Task: estimate the r2SCAN+rVV10 result for magnesium and molybdenum co-doped zinc blende GaN, 6.25 at.% Mg and 2.08 at.% Mo on the cation sublattice (zero stress, one Ga44Mg3MoN48 special quasirandom structure (SQS)).
Answer: effective coordination number of N 3.9 and average first-shell bond length of N 1.948 Å

Task: estimate the r2SCAN+rVV10 result for the rock-salt phase of Al0.67Sc0.33N containing 8.33 at.% Ti (cation basis) and 8.33 at.% C (anion basis) (zero stress, one Al28Sc16Ti4C4N44 special quasirandom structure (SQS)).
Answer: effective coordination number of N 5.8, average first-shell bond length of N 2.110 Å, effective coordination number of C 5.8 and average first-shell bond length of C 2.096 Å

Task: estimate the r2SCAN+rVV10 result for lithium and phosphorus co-doped GaN, hexagonal BN-like polymorph with planarity enforced, 4.17% and 4.17% of cation sites respectively (zero stress, one Ga44Li2P2N48 special quasirandom structure (SQS)).
Answer: effective coordination number of N 3.4 and average first-shell bond length of N 1.903 Å

Task: estimate the r2SCAN+rVV10 result for magnesium and tantalum co-doped GaN, hexagonal BN-like polymorph with planarity enforced, 16.7% and 8.33% of cation sites respectively (zero stress, one Ga36Mg8Ta4N48 special quasirandom structure (SQS)).
Answer: effective coordination number of N 4.0 and average first-shell bond length of N 1.996 Å